DFT results

transition-state theory with Eckart tunneling on PW6B95-D3(BJ)//ωB97X-D3(BJ) run on gas-phase silylation Co(tmeda)Cl2 + SiH4 → Co(tmeda)(SiH3)Cl + HCl, tmeda: tetramethylethylenediamine (remark: not checked against measurements) finished: log₁₀[k∞(100 °C)/(cm³ molec⁻¹ s⁻¹)] = -34.5, log₁₀[k∞(200 °C)/(cm³ molec⁻¹ s⁻¹)] = -30.0, log₁₀[k∞(300 °C)/(cm³ molec⁻¹ s⁻¹)] = -27.0, log₁₀[k∞(400 °C)/(cm³ molec⁻¹ s⁻¹)] = -24.8
RPBE//rev-vdW-DF2 run on the reaction Al(CH3CH(CH2)CH3)Cl* → Al(CH3CH(CH2)CH3)* + Cl* on Al/Sc-terminated Al3Sc(111) (remark: this method puts whole depositions too far uphill) finished: reaction energy relative to isolated adsorbed species, without coadsorbate interactions = 0.06 eV
ωB97X-D3(BJ) run on gaseous GaH2Me⁻, doublet, anion of: dihydrido(methyl)gallium finished: zero-point vibrational energy = 1.266 eV, lowest normal-mode frequency (harmonic) = 145 cm-1, highest vibrational frequency in the harmonic approximation = 3104 cm-1
RPBE//rev-vdW-DF2 run on NiSi2 [Fm-3m], (100) surface, outer planes as cut: Ni/Si2/Ni/Si2 at depths of 0.0/1.4/2.7/4.1 Å (remark: not checked against measurements) finished: surface energy σ (at mid-range chemical potentials) = 1.4 J/m2